Simulation summary

Formula & Space group & Case & Theory & Remark & Result \\
\hline
Ag2CrGaF8 & Cmmm & (010) surface, 3.8 Å film & r2SCAN & - & maximum site-projected spin moment 2.559 Bohr magnetons \\
K2VCl3F & Immm & (010) surface, 4.9 Å film & HSE12s & not the ground state & maximum site-projected spin moment 2.440 Bohr magnetons \\
rhombohedral Os$_{2}$KCsF$_{12}$ & R-3m & - & HSE06 & - & maximum site-projected spin moment 1.484 Bohr magnetons; median photon energy hν for optical transitions 11.18 eV \\
monoclinic Pt$_{6}$Na$_{6}$K$_{6}$SbTe$_{11}$ & Cm & - & PBEsol & - & maximum site-projected spin moment 0.203 Bohr magnetons \\